Simulation summary

trigonal PtPd2Ag3 (space group P-3m1), neutral missing silver atom, 36-site supercell | r2SCAN | mean outward shift of the defect site's first shell of neighbours -0.044 Å | largest shift of a host atom 0.102 Å
LiZrNiIn (space group F-43m), neutral Zr vacancy, 32-atom cell | r2SCAN | mean outward shift of the defect site's first shell of neighbours -0.453 Å | largest shift of a host atom 0.985 Å